Computed values

MACE-MPA-0 (machine-learned potential) run on CrVCaB6 (space group Imm2, orthorhombic) finished: volume = 9.5 Å³ per atom
r2SCAN run on BiSnPt2 (space group Pmmn, orthorhombic) finished: volume = 21.7 Å³ per atom